{"formula": "SnMoS4", "sg": "Cm", "xc": "r2SCAN+rVV10", "density [g/cm³]": 4.620, "mean distance to the nearest neighbour [Å]": 2.448, "lattice constant a [Å]": 11.96, "lattice constant b [Å]": 3.373, "lattice constant c [Å]": 6.189, "β of the conventional cell [°]": 99.08}
{"formula": "Al5Sb3O3", "sg": "Pmm2", "xc": "r²SCAN", "density [g/cm³]": 3.655, "mean distance to the nearest neighbour [Å]": 2.043, "lattice constant a [Å]": 3.782, "lattice constant b [Å]": 11.43, "lattice constant c [Å]": 5.763, "mean distance from the Sb site to its 4 nearest neighbours [Å]": 2.624}